DFT results

CSi2N4 (space group P21/m), +2% strain along the [010] axis, no transverse cell relaxation
functional: PBEsol
remark: without LO-TO splitting
highest-frequency Γ mode without LO–TO splitting: 1186 1/cm

W4SSe7 (space group P3m1), -2.4% biaxial strain in the (0001) plane
functional: PBE
remark: doubtful
hole eff. mass (directional harmonic avg.): 0.689 m_e